First-principles data

Mn2FeB2 (space group Cmmm, #65)
functional: DFT-PBEsol
remark: without LO-TO splitting
highest optical phonon frequency at Γ: 838 cm⁻¹

PtPdSe4 (space group P21/c, #14), under biaxial strain of +4.5% in the (001) plane
functional: rVV10
remark: without LO-TO splitting
highest optical phonon frequency at Γ: 207 cm⁻¹

BaMgO2 (space group P3121, #152)
functional: DFT-PBEsol
remark: without LO-TO splitting
highest optical phonon frequency at Γ: 625 cm⁻¹

CaY2Zn2Au (space group I4mm, #107)
functional: DFT-r2SCAN
remark: without LO-TO splitting
highest optical phonon frequency at Γ: 200 cm⁻¹

ordered Al0.5In0.25Ga0.25P0.25Sb0.75 (space group Amm2, #38)
functional: AM05
remark: without LO-TO splitting
highest optical phonon frequency at Γ: 352 cm⁻¹

V2Al (space group Cmcm), at 3 GPa
functional: DFT-r2SCAN
remark: without LO-TO splitting
highest optical phonon frequency at Γ: 403 cm⁻¹

YAl2 (space group P6/mmm, #191), under biaxial strain of +2% in the (0001) plane
functional: DFT-r2SCAN
remark: without LO-TO splitting
highest optical phonon frequency at Γ: 341 cm⁻¹

ordered Ge0.75Si0.25 (space group Pmma, #51), under biaxial strain of +3% in the (010) plane
functional: DFT-r2SCAN
remark: without LO-TO splitting
highest optical phonon frequency at Γ: 386 cm⁻¹

TaB (space group Cmcm, #63), [100]–[010] shear strain: +4.5%
functional: HSE03
remark: without LO-TO splitting
highest optical phonon frequency at Γ: 615 cm⁻¹

BaLaCl5 (space group C2/c)
functional: PET-MAD-S 1.6 (machine-learned potential)
remark: without LO-TO splitting
highest optical phonon frequency at Γ: 243 cm⁻¹

BaCaCuGe (space group R3m)
functional: DFT-PBEsol
remark: without LO-TO splitting
highest optical phonon frequency at Γ: 203 cm⁻¹

HgGa4As4Se (space group R3m, #160)
functional: DFT-r2SCAN
remark: without LO-TO splitting
highest optical phonon frequency at Γ: 274 cm⁻¹